Calculated properties

When Ac1 B6 C3 La2 Ni6 (Immm) is calculated with r2SCAN, the formation energy per atom is -0.43 eV atom⁻¹.

We ran r²SCAN+rVV10 on Hg7 In2 S2 Se8 (P-4) and found that its formation energy per atom is -0.35 eV atom⁻¹.